Calculated properties

We ran r2SCAN meta-GGA on tetragonal Ga9ZrSc2 in #123 (remark: metallic, and in good metals electrons carry most of the heat) and found that its bulk over shear modulus is 2.55, its longitudinal sound speed is 4.55 km/s, its transverse sound speed is 2.31 km/s, its mean sound speed is 2.59 km/s, its Debye temperature is 300 K and its minimum lattice thermal conductivity is 0.77 W/(m K).
We ran r2SCAN meta-GGA on monoclinic Sr7Ba5 in #12 and found that its mean Bader charge (Ba) is 0.27 e and its mean Bader charge (Sr) is -0.19 e.
When tetragonal TaHfC2 in #123 is calculated with r2SCAN meta-GGA, the states at Fermi level with spin-orbit coupling is 0.26 per eV per atom and the cohesive energy with spin-orbit coupling is 8.09 eV/atom.
We ran r2SCAN+rVV10 on rhombohedral PtLa2P in #166 and found that its nearest neighbours (La–P) is 3.00 Å and its nearest neighbours (La–Pt) is 3.01 Å.
We ran r2SCAN meta-GGA on tetragonal Ta2ZrScC4 in #139 and found that its quadrupole coupling size (Zr) is 1.37 MHz, its highest NQR line (Zr) is 0.411 MHz, its field gradient Vzz (Ta) is -10.8 ×10²¹ V/m², its field gradient's asymmetry (Ta) is 0.00, its quadrupole coupling size (Ta) is 827 MHz and its highest NQR line (Ta) is 177 MHz.
When rhombohedral In2Pt7Ba3 in #166 is calculated with r2SCAN meta-GGA, the states at the Fermi level is 0.46 per eV per atom.
We ran r2SCAN meta-GGA on hexagonal Cr2CAs in #194 and found that its absorption of a small sphere in water (400 to 700 nm) is 12 μm²/μm³ and its absorption of a small sphere in water (700 to 1350 nm) is 3.5 μm²/μm³.
When tetragonal PtNiFe2N in #123 is calculated with r2SCAN meta-GGA, the shear modulus is 68.3 GPa, the Young's modulus is 186 GPa, the Poisson ratio is 0.36, the density is 11.2 g/cm³, the hydrostatic bulk modulus is 219 GPa and the universal anisotropy index is 2.5.